## monoclinic KN$_2$O$_2$SF$_5$ [#11], nitrogen-site phosphorus (P$_\text{N}$) (2-fold site), 1 in 8
HSE06+D3 results
theoretical largest energy gap near the Fermi level: 3.485 eV
theoretical gap between the highest occupied and lowest unoccupied levels: 3.485 eV

## monoclinic MoWS$_2$Te$_2$ [#10], sheet, 1 layer
r2SCAN+D3(BJ) results
remark: doubtful
electron affinity χ: 3.27 eV

## tetragonal FeCa$_2$O$_3$Br [#129], sheet, 2 layers
r2SCAN+D3(BJ) results
remark: not the ground state
cleavage energy E$_{cl}$: 0.32 J m⁻²

## rhombohedral LaRbSe$_2$ [#166], selenium-site bromine (Br$_\text{Se}$), 6.25% Br
LDA results
theoretical largest energy gap near the Fermi level: 1.713 eV
theoretical gap between the highest occupied and lowest unoccupied levels: 0.000 eV

## hexagonal CuKTe [#194], neutral helium in an interstitial position (He$_\text{i}$), 24-atom cell
r²SCAN results
theoretical largest energy gap near the Fermi level: 1.096 eV
theoretical gap between the highest occupied and lowest unoccupied levels: 1.096 eV

## Cs2PdS2 [Immm], (010) surface, 18.4 Å film
r2SCAN+SOC results
E$_{vac}$ − E$_{VBM}$: 3.81 eV

## orthorhombic Ga$_3$AgAu$_4$La$_2$ [#21], gold-site indium (In$_\text{Au}$) (site 2 of 3), 1 in 12
r²SCAN results
mean density of states in a window of roughly ±0.4 eV centred on E$_F$: 0.519 states/eV per atom

## orthorhombic SnAu$_4$SiSb$_2$ [#74]
HISS results
theoretical VBM–CBM gap: 0.00 eV

## Zr3SSe4Te [P3m1], P substituting for S, 1 in 4
r2SCAN+D3(BJ) results
remark: doubtful: the average over energy may be far from the value at the Fermi level itself, and can even change the other way
mean density of states in a window of roughly ±0.4 eV centred on E$_F$: 0.115 states/eV per atom

## tetragonal Bi$_8$Cu$_3$La$_4$ [#115], neutral missing copper atom (v$_\text{Cu}$) (site 2 of 3), 30-atom cell, from the pure elements
r2SCAN+SOC results
remark: doubtful: it includes the strain energy of another functional's geometry
defect formation enthalpy ΔH$_f$: -0.34 eV

## orthorhombic La$_3$CaSe$_4$ [#65], selenium-site sulfur (S$_\text{Se}$) (next to 2 Ca and 4 La), 1 in 16
LDA results
remark: doubtful: it includes the strain energy of another functional's geometry
substitution energy E$_{sub}$: -0.49 eV

## Co2NiCuAl4 [P4/mmm], neutral Ni-on-Cu antisite, 32-atom cell
N12 results
mean density of states in a window of roughly ±0.4 eV centred on E$_F$: 0.544 states/eV per atom
degree of spin polarisation around E$_F$: -3.19 %
M$_{tot}$ per cell: 2.382 μB
largest local magnetic moment (spin contribution): 0.279 μB

## monoclinic pentacopper silicide [#8]
GGA-PBEsol results
mean density of states in a window of roughly ±0.4 eV centred on E$_F$: 0.299 states/eV per atom

## monoclinic WMo$_3$Nb$_4$B$_4$ [#8]
TM results
remark: doubtful: it includes the strain energy of another functional's geometry
alloy formation enthalpy from the Cmcm parent compounds NbMoB and NbWB: -0.542 meV atom⁻¹

## Pt₃TeSSe₄ [P3m1], selenium-site chlorine (site 4 of 4), substituted fraction x = 1/16
r2SCAN+D3(BJ) results
lattice constant a: 3.752 Å
c-axis lattice parameter: 15.68 Å
average distance from the dopant site to its 3 nearest neighbors: 2.556 Å
volumetric strain based on volume per atom: 0.399 %

## Co2NiAg [P4mm], (110) surface, 5.5 Å film
GGA-PBEsol results
electron work function: 4.76 eV